Simulation summary

zinc-blende indium phosphide, Hg_{In} defect, charge -1, atom: P with 3 In at 2.53 Å and 1 Hg at 2.54 Å, 2.5 Å from the defect
functional: PBEsol ΔSCF on r2SCAN geometries
remark: such values missed their lab check, which had only other elements; one k-point can split like atoms by about 0.3 eV
P 2p XPS chemical shift relative to the defect-free host: -0.39 eV

zinc-blende gallium phosphide, Sb_{Ga} defect, charge 0, atom: P with 3 Ga at 2.39 Å and 1 Sb at 2.61 Å, 2.6 Å from the defect
functional: HSE06 ΔSCF on r2SCAN geometries
remark: such values missed their lab check, which had only other elements; one k-point can split like atoms by about 0.3 eV
P 2p XPS chemical shift relative to the defect-free host: 0.35 eV

HfSiO4 in I41/amd, P on Si's site next to P on Si's site, charge 0, atom: P with 4 O at 1.54 to 1.55 Å, part of the defect
functional: r2SCAN ΔSCF
remark: such values missed their lab check, which had only other elements
P 2p XPS chemical shift vs. P on the Si site (q = +1): -0.29 eV
initial-state P 2p binding-energy shift with respect to the P_Si defect with charge +1: -0.29 eV
final-state relaxation contribution to the P 2p BE shift (reference: P on the Si sublattice at charge +1): 0.00 eV

tetragonal zirconium silicate (ZrSiO4) in I41/amd, tetragonal, P_{Si}-H_{i} complex, charge 0, atom: P with 1 H at 1.39 Å and 4 O at 1.61 to 1.67 Å, part of the defect
functional: PBEsol ΔSCF on r2SCAN geometries
remark: such values missed their lab check, which had only other elements
P 2p XPS chemical shift vs. P on the Si site (q = +1): -1.31 eV